DFT results

Within TM, U2RhCd8 intermetallic (P4/mmm, tetragonal) is found to have an electronic density of states near the Fermi level (within about 0.4 eV) of 1.067 states/eV per atom.